DFT results

Q: What does r²SCAN on HSE06 geometries give for a Cr substitutional on Ti in anatase O2Ti (space group I4_1/amd, tetragonal) (charge 0, spin 1, about C2v symmetry, nucleus: Ti with 6 O at 1.94 to 1.98 Å, 3.75 Å from the atom with the most spin, mean of 2 alike) (remark: not checked against measurements)?
A: The nuclear quadrupole coupling constant CQ of ⁴⁷Ti is 9.21 MHz.